t-phase (P42/nmc) HfO2 with Y and Si dopants on 6.25% and 3.12% of the cation sites and compensating vacancies on 1.56% of the O sublattice, stress-free, one quasi-random Hf29Y2SiO63 cell by HSE06 (remark: not checked against measurements; the tetragonal cell is distorted, and is tetragonal only on average) -> shortest edge length of the pseudo-cubic unit cell 5.083 Å, middle pseudocubic lattice parameter 5.105 Å, largest pseudocubic lattice parameter 5.158 Å
OH-terminated α-cristobalite SiO2(101) bearing 4.9 single Si–OH groups per square nanometer, C atom (bonded to H and 2 C; one of 4 alike) of intact adsorbed ScCp3, coverage 0.61 per nm² by r2SCAN ΔSCF on r2SCAN+rVV10 geometries (remark: not checked against measurements; partly dissociated, with a bond stretched by over 18%) -> core-level C 1s binding-energy shift (relative to C bonded to H, 2 C and Sc in gaseous ScCp3) -1.16 eV, initial-state part of the C 1s shift (relative to C bonded to H, 2 C and Sc in gaseous ScCp3) -0.60 eV, final-state (screening) part of the C 1s shift (relative to C bonded to H, 2 C and Sc in gaseous ScCp3) -0.56 eV
amorphous phase of In-Ga-Zn-O with 1:2:1 cation stoichiometry, O atom (bonded to 2 Ga and 1 Zn at 1.84 to 2.05 Å), defect-free, quenched sample 4 by HSE06 on r2SCAN geometries (remark: such values missed their lab check; a learned potential made the glass) -> ¹⁷O quadrupolar coupling constant C_Q 5.30 MHz
single adatom of Cu on the Ru(0001) substrate capped with one pseudomorphic Ir layer by r2SCAN+rVV10 (remark: the added element's arrangement is assumed) -> nearest Ir neighbor distance at the minimum-energy binding site 2.50 Å, height h at the preferred adsorption site, above the top atom of the clean surface 1.94 Å, Bader charge at the preferred adsorption site 0.29 e, absolute Hirshfeld spin moment of the adatom at its most stable site 0.00 μB, hcp-site energy referenced to the fcc site -0.006 eV